r2SCAN run on cubic cobalt monoaluminide (CoAl) (space group Pm3̄m), in biaxial tension in (110), equal strains in the plane, free along its normal (remark: run without spin, though a magnetic state lies lower at the highest stress) finished: smallest cobalt–aluminum separation at maximum stress between atoms that were neighbours at zero strain = 2.43 Å, largest separation of initially neighbouring cobalt and aluminum atoms at the highest stress reached = 2.76 Å